Computed values

Calculations on Se (C2/m) (pressure: 4.5 GPa) with GGA-PBE (remark: doubtful) yield a DOS within ~0.2 eV of E_F of 0.165 states/eV per atom.
With PET-MAD-S 1.6+D3(BJ) (machine-learned potential), we obtain for trigonal Te (-1.5% (10-10) biaxial strain) an E_strained − E_unstrained of 0.772 meV/atom and a mean in-plane stress (negative in compression) of -0.208 GPa.
Calculations on ordered Ge1.5Si1.5N4 (C2) with GGA-PBE yield an effective mass of electrons of 0.39 m_0.
With LDA, we obtain for NaCrO2 (C2/m) (-1.5% (001) biaxial strain) a largest local magnetic moment (spin contribution) of 2.845 μB.